Computed values

| Crystal | Functional | Remark | Reaction energy at infinite separation of the adsorbed species [eV] |
|---|---|---|---|
| elementary step RuCl₄* + B* → RuCl₃* + BCl* on Ru(0001) | RPBE//rev-vdW-DF2 | this method puts whole depositions too far uphill | -0.11 |